HfO2 in Pca21, Sc on Hf's site next to Si on Hf's site, charge -2, spin 1/2, about C1 symmetry, nucleus: Sc with 7 O at 2.13 to 2.35 Å, part of the defect, 3.25 Å from the atom with the most spin
functional: r²SCAN on HSE06 geometries
remark: the electron may be partly the host's own
net spin on the atom (in its Voronoi cell): 0.009 electrons

α-quartz O$_{2}$Si, Zr–K defect pair (Zr$_{\mathrm{Si}}$–K$_{\mathrm{i}}$), charge 0, spin 1/2, about C1 symmetry, nucleus: O with 1 Si at 1.58 Å and 1 Zr at 2.00 Å, 2.0 Å from the atom with the most spin
functional: DD-PBE0 on HSE06 geometries
remark: this charge is never the stable one
isotropic ¹⁷O hyperfine coupling a: -6.13 MHz
axial ¹⁷O hyperfine coupling b (A∥ = a + 2b): -1.89 MHz
quadrupole coupling eQVzz/h of ¹⁷O: -2.74 MHz
net spin on the atom (in its Voronoi cell): 0.039 electrons

c-Si, As–Sb defect pair (AsSi–SbSi), overall spin moment 1 μB when the defect charge is +1, 0 μB when it is 0
functional: DD-r²SCAN
remark: it has rearranged away from the named sites; the pair isn't bound at some charges; one vibration describes it poorly; such values missed their lab check
Huang Rhys factor (charge +1, from the geometry of charge 0): 55
effective phonon energy (charge +1, along the +1/0 configuration coordinate): 13 meV
effective phonon energy (charge 0, along the +1/0 configuration coordinate): 12 meV

reaction Ir(C2H4)2(acac)* → Ir(C2H4)(acac)* + C2H4* on Ir(211) precovered with 5.5 H per nm², 1.82 nm² cell, acac: acetylacetonate
functional: harmonic transition-state theory on RPBE//rev-vdW-DF2
remark: DFT didn't follow the whole path; may be too fast, as any rise to the separated fragments isn't counted; the reactant is unbound in this method, so this means little
log10 of the forward rate constant in s⁻¹ (200 °C): 10.3
log10 of the forward rate constant in s⁻¹ (300 °C): 10.7
log10 of the forward rate constant in s⁻¹ (400 °C): 11.0

AlAs in F-43m, hydrostatic tensile loading
functional: r2SCAN
distance between the Al-As neighbours that the load stretches most (at 10% mean linear strain): 2.703 Å
distance between the Al-As neighbours that the load stretches most (at 12% mean linear strain): 2.752 Å
distance between the Al-As neighbours that the load stretches most (at 14% mean linear strain): 2.801 Å
distance between the Al-As neighbours that the load stretches most (at 16% mean linear strain): 2.851 Å
distance between the Al-As neighbours that the load stretches most (at 18% mean linear strain): 2.900 Å
distance between the Al-As neighbours that the load stretches most (at 20% mean linear strain): 2.949 Å

aqueous protolysis reaction [Au(C$_{6}$H$_{5}$N$_{3}$)(H$_{2}$O)$_{3}$]³⁺ ⇄ [Au(C$_{6}$H$_{5}$N$_{3}$)(OH)(H$_{2}$O)$_{2}$]²⁺ + H⁺, ligand, in any protonation state: benzotriazole
functional: r²SCAN-D4/SMD//B3LYP-D4 with 12 explicit outer waters
remark: the same calculation in ωB97M-V/SMD missed its lab check; the method's mean absolute error on like measurements is 2.6 log units
pKa at 25 °C: -4.3

cubic SeZn, Zn-site vacancy (VZn), most stable geometry for each charge state
functional: HSE06
remark: it may have changed its form; a charge isn't stable at this strain; not checked against measurements
change in formation energy at -2% biaxial strain in the (001) plane in the most favourable orientation (charge -1, Fermi level at the valence band top): -180 meV

gaseous Ni(CO)2(py), name: dicarbonyl(pyridine)nickel
functional: G0W0@ωB97X-D3(BJ)//ωB97X-D3(BJ)
remark: not checked against measurements
binding energy of occupied level 7 (counted from the highest, with levels of like energy grouped): 11.9 eV
binding energy of occupied level 8 (counted from the highest, with levels of like energy grouped): 13.7 eV
binding energy of occupied level 9 (counted from the highest, with levels of like energy grouped): 13.8 eV
binding energy of occupied level 10 (counted from the highest, with levels of like energy grouped): 14.5 eV
binding energy of occupied level 11 (counted from the highest, with levels of like energy grouped): 14.6 eV
binding energy of occupied level 12 (counted from the highest, with levels of like energy grouped): 14.8 eV